DFT results

interstitial H in amorphous InGaZnO4 of low density (4.75 g/cm³), 168-atom sample no. 5 by HSE06 (relaxed in HSE06) + transition-state theory with r2SCAN prefactors (remark: a learned potential made the glass; the activation energy is too high, to judge by measurements) → log10 defect diffusivity (cm²/s), 100 °C, E<sub>F</sub> at conduction band minimum, trapping at q = -1 -21.8, log10 defect diffusivity (cm²/s), 200 °C, E<sub>F</sub> at conduction band minimum, trapping at q = -1 -17.4, log10 defect diffusivity (cm²/s), 300 °C, E<sub>F</sub> at conduction band minimum, trapping at q = -1 -14.6, log10 defect diffusivity (cm²/s), 400 °C, E<sub>F</sub> at conduction band minimum, trapping at q = -1 -12.6